Computed values

Task: estimate the rev-vdW-DF2 result for Ga substituting for one Si atom in the top layer of Si/Ti-terminated Ti5Si3(0001) (remark: this method missed its lab check on pure metals).
Answer: E_subst for Ga replacing Si, with μ(Ga) = E(GaH3, gas) − (3/2)E(H2, gas) and μ(Si) = E(solid Si) per atom -0.82 eV and E_seg (vs. equivalent site 5.1 Å deep, negative when this site is preferred) -0.17 eV

Task: estimate the PBEsol on r2SCAN geometries result for Ni-site Ge in amorphous Ni55W45 (sample mean, one value per site) (remark: not checked against measurements; a learned potential made the glass).
Answer: E_sub with μ_Ge and μ_Ni set to the bulk elements -0.37 eV

Q: What does rev-vdW-DF2 give for Nb in place of one W atom 3.1 Å below the Si-terminated tetragonal WSi2(112) surface (remark: this method missed its lab check on pure metals)?
A: The substitution energy E_sub (Nb on the W site, elemental solid reference states) is -0.37 eV and the E_seg (vs. equivalent site 5.1 Å deep, negative when this site is preferred) is -0.04 eV.

Q: What does BEEF-vdW on rescaled rev-vdW-DF2 geometries give for substitutional Nb on a top-layer site of the ferromagnetic Ni(111) surface (remark: the same calculation in rev-vdW-DF2 missed its lab check on pure metals)?
A: The E_sub (Nb from Nb(s), Ni to FM Ni(s)) is -0.44 eV and the E_seg (vs. equivalent site 4.0 Å deep, negative when this site is preferred) is 0.21 eV.

Q: What does BEEF-vdW on rescaled rev-vdW-DF2 geometries give for Rh_Ir in IrAl(110) (Al/Ir-terminated, site depth 0.3 Å) (remark: the same calculation in rev-vdW-DF2 missed its lab check on pure metals)?
A: The substitution energy E_sub (Rh on the Ir site, elemental solid reference states) is -0.28 eV and the E_seg (vs. equivalent site 4.4 Å deep, negative when this site is preferred) is -0.03 eV.

Q: What does RPBE on rescaled rev-vdW-DF2 geometries give for H in place of one Cu atom 1.8 Å below the Cu(100) surface (H sits at the side of the vacancy, whose formation is included) (remark: the same calculation in rev-vdW-DF2 missed its lab check on pure metals)?
A: The E_sub(H_Cu), references ½ H2 gas and solid Cu is 0.62 eV and the E_seg (vs. equivalent site 5.4 Å deep, negative when this site is preferred) is -0.66 eV.

Q: What does RPBE on rescaled rev-vdW-DF2 geometries give for Br in place of one Si atom 5.1 Å below the Si-terminated C49-TiSi2(021) surface (axes a < c < b) (remark: the same calculation in rev-vdW-DF2 missed its lab check on pure metals; the real surface would probably be partly covered by its own adatoms)?
A: The energy to replace one silicon atom with bromine, referred to gaseous HBr less half a molecule of H2 and to solid silicon is 3.30 eV.

Q: What does PBEsol on r2SCAN geometries give for Ti-site Bi in amorphous TiB2 (sample mean, one value per site) (remark: not checked against measurements; a learned potential made the glass)?
A: The E_sub with μ_Bi and μ_Ti set to the bulk elements is 5.86 eV.

Task: estimate the BEEF-vdW on rescaled rev-vdW-DF2 geometries result for Nb_Ti in TiSi(210) (Si/Ti-terminated, site depth 0.8 Å) (a > c > b) (remark: the same calculation in rev-vdW-DF2 missed its lab check on pure metals).
Answer: substitution energy E_sub (Nb on the Ti site, elemental solid reference states) 0.16 eV and E_seg (vs. equivalent site 5.1 Å deep, negative when this site is preferred) -0.05 eV

Q: What does DFT-r2SCAN give for W-site Mg in amorphous W50Si20N30 (sample mean, one value per site) (remark: not checked against measurements; a learned potential made the glass)?
A: The E_sub with μ_Mg and μ_W set to the bulk elements is -0.04 eV.

Q: What does RPBE on r2SCAN geometries give for Sb on Ti's site in amorphous TiB2 (mean over sites) (remark: not checked against measurements; a learned potential made the glass)?
A: The E_sub with μ_Sb and μ_Ti set to the bulk elements is 4.81 eV.

Q: What does RPBE on rescaled rev-vdW-DF2 geometries give for stepped Mo(321) with one Mo atom at a depth of 2.3 Å replaced by H (vacancy formation included, H at the side of the vacancy) (remark: the same calculation in rev-vdW-DF2 missed its lab check on pure metals; metastable, as a structure with a displaced host atom lies over 1 eV lower)?
A: The E_sub(H_Mo), references ½ H2 gas and solid Mo is 2.58 eV and the E_seg (vs. equivalent site 4.0 Å deep, negative when this site is preferred) is 0.05 eV.

Q: What does PBEsol on r2SCAN geometries give for Ti-site Y in amorphous Ti38B25N37 (sample mean, one value per site) (remark: not checked against measurements; a learned potential made the glass)?
A: The E_sub with μ_Y and μ_Ti set to the bulk elements is 0.96 eV.

Q: What does DFT-r2SCAN give for W-site K in amorphous Ta40W35Si25 (sample mean, one value per site) (remark: not checked against measurements; a learned potential made the glass; only 2 sites gave a value)?
A: The E_sub with μ_K and μ_W set to the bulk elements is 5.74 eV.

Q: What does RPBE on r2SCAN geometries give for Ru-site Bi in amorphous Ru50Zr50 (sample mean, one value per site) (remark: not checked against measurements; a learned potential made the glass)?
A: The E_sub with μ_Bi and μ_Ru set to the bulk elements is 0.78 eV.

Q: What does DFT-r2SCAN give for W-site Mg in amorphous W36Si14N50 (sample mean, one value per site) (remark: not checked against measurements; a learned potential made the glass; the glass settled further at some sites)?
A: The E_sub with μ_Mg and μ_W set to the bulk elements is -1.14 eV.